Calculated properties

A (001)-oriented surface of tetragonal CsFe2As2 in I4/mmm, #139 was studied in DFT-r2SCAN, where its VBM depth below vacuum equals 1.04 eV.